Computed values

* ZrCaN$_2$ in R-3m: DFT-PBEsol harmonic mean of the directional hole effective masses 0.398 m₀, isotropic shear modulus μ (Hill approximation) 132.6 GPa, isotropic Young's modulus in the Voigt–Reuss–Hill (VRH) scheme 317.7 GPa, second-order elastic constant C$_{11}$ 378.0 GPa, second-order elastic constant C$_{12}$ 88.02 GPa
* Sc2Ti3N4 in P-3m1, +2% biaxial strain in the (0001) plane: SCAN electronic density of states near the Fermi level (within about 0.2 eV) 0.418 states/eV per atom
* Na$_2$CsAsO$_4$ in I-42m: r2SCANh calculated E$_g$^dir 4.943 eV
* AlB2-type CrB2 in P6/mmm, -1% uniaxial strain along [0001]: rVV10 net magnetization 0.0 μ_B/atom